Simulation summary

When La2AgGa2 [C2/m] is calculated with optB88-vdW, the N(E) within ~0.4 eV of EF is 0.871 states/eV per atom.
We ran PBEsol on the (100) surface of BeAg2SnS4 [I-42m] (7.9 Å film) and found that its surface energy per unit area is 0.71 J m⁻².
When an aluminum-for-zinc substitution in Sc4AgZn2In [R-3m] (1-in-8 replacement) is calculated with LDA, the N(E) within ~0.4 eV of EF is 0.890 states/eV per atom.
When a lanthanum-for-titanium substitution (15-fold site) in Ti5Sn3 [P63/mcm] (1-in-20 replacement) is calculated with r²SCAN+SOC, the N(E) within ~0.4 eV of EF is 0.845 states/eV per atom.
When a lead-for-germanium substitution (next to 1 Ge and 4 Rh) in Y2IrRh3Ge4 [C222] (1-in-12 replacement) is calculated with PBEsol, the ΔE_sub is 2.10 eV.
We ran HSE06 on Ru2Ni2Cu [I4/mmm] (remark: doubtful: it includes the strain energy of another functional's geometry) and found that its ΔHf is 0.21 eV/atom.
When a palladium-for-iron substitution (next to 8 Fe) in gupeiite (triiron silicide) (doped with 4.17% palladium) is calculated with r2SCAN, the N(E) within ~0.4 eV of EF is 0.712 states/eV per atom, the spin polarisation of the electronic states near the Fermi level is -49.65 %, the net spin magnetisation per cell is 52.23 μ_B and the maximum atom-resolved spin moment is 2.707 μ_B.
When Sr6Cu5AgZn6 [P-6] is calculated with PET-OMat-S (machine-learned potential), the atomic volume is 23.2 Å³ per atom.
We ran r²SCAN+rVV10 on Ta6CrRu [I4/mmm] and found that its atomic volume is 16.5 Å³ per atom.
When a freestanding sheet of NbS2Br2 is calculated with r2SCAN, the ionisation energy is 5.90 eV.
When Mg2La3Au3Sn [Amm2] is calculated with MACE-MPA-0 (machine-learned potential), the atomic volume is 25.7 Å³ per atom.
When the CoRhF6 (11-20) surface [R-3] (12.4 Å thick layer) is calculated with r2SCAN, the electron affinity χ is 7.67 eV.
When a nickel-for-aluminum substitution in PtPd2Al [Fmmm] (1-in-8 replacement) is calculated with r2SCAN, the a-axis lattice constant is 7.550 Å, the b-axis lattice constant is 7.696 Å, the unit cell dimension c is 8.040 Å, the average of the 12 shortest interatomic distances from the doping site is 2.759 Å and the relative change in volume per atom is -0.240 %.
We ran r²SCANh on chalcopyrite zinc germanium arsenide and found that its calculated band gap Eg is 1.12 eV. Experiment gives it a band gap of 1.15 eV.
We ran PBEsol on Cu2Ag7 [P-31m] and found that its C33 is 201.7 GPa, its C44 is 30.96 GPa, its ν_VRH is 0.377, its longitudinal sound velocity vl (polycrystalline) is 4.051 km s⁻¹, its aggregate shear-wave velocity VS is 1.800 km s⁻¹ and its Debye temperature from elastic constants is 242.1 K.
When Zn substituting for Al in Ag2GaAlSe4 [I-4] (1 in 4) is calculated with PET-OMat-S (machine-learned potential), the ΔE_sub is 0.94 eV.